{"formula": "orthorhombic WTi2ZrN2", "sg": "Amm2", "case": "(010) slab, 3.5-Å-thick slab", "xc": "r²SCAN", "mean density of states in a window of roughly ±0.2 eV centred on E_F [states/eV per atom]": 0.902}
{"formula": "tetragonal TaZr2Si2", "sg": "P4/mbm", "xc": "HSE06", "mean density of states in a window of roughly ±0.2 eV centred on E_F [states/eV per atom]": 0.300}
{"formula": "orthorhombic GaAu4Hf", "sg": "Cmmm", "xc": "HSE12s", "mean density of states in a window of roughly ±0.2 eV centred on E_F [states/eV per atom]": 0.184}
{"formula": "hexagonal AlAuNb", "sg": "P-6m2", "xc": "r2SCAN+D3(BJ)+SOC", "mean density of states in a window of roughly ±0.2 eV centred on E_F [states/eV per atom]": 0.616, "mean Fermi velocity ⟨v_F⟩ [10⁵ m/s]": 2.799}
{"formula": "orthorhombic Mo2V", "sg": "Cmcm", "case": "(010) slab, 13.0-Å-thick slab", "xc": "GAM", "mean density of states in a window of roughly ±0.2 eV centred on E_F [states/eV per atom]": 0.763}
{"formula": "cubic Al12Cr", "sg": "Im-3", "case": "(001) slab, 3.7-Å-thick slab", "xc": "HSE06", "mean density of states in a window of roughly ±0.2 eV centred on E_F [states/eV per atom]": 0.284, "spin polarisation near the Fermi level [%]": -13.06, "maximum site-projected spin moment [μ_B]": 3.825}
{"formula": "Pd2Cr2C", "case": "(10-11)-oriented film, film thickness ~7 Å, plane indexed on the ordered lattice, Mn replacing the outermost Cr atoms", "xc": "PBEsol", "remark": "doubtful", "mean density of states in a window of roughly ±0.2 eV centred on E_F [states/eV per atom]": 0.865, "spin polarisation near the Fermi level [%]": 0.17, "maximum site-projected spin moment [μ_B]": 2.639}
{"formula": "Fe2B", "sg": "I4/mcm", "case": "(100) surface, 5.0 Å film", "xc": "r²SCAN", "mean density of states in a window of roughly ±0.2 eV centred on E_F [states/eV per atom]": 0.449, "spin polarisation near the Fermi level [%]": -37.79, "maximum site-projected spin moment [μ_B]": 2.903}